Calculated properties

| compound | case | functional | remark | energy change on moving the solute from a substitutional site in bulk Rh to the most stable segregation site [eV] |
|---|---|---|---|---|
| Ni solute at the Σ5(310)[001] STGB in fcc Rh | 0.91 nm² per solute atom | RPBE | the same calculation in r2SCAN missed its lab check | -0.17 |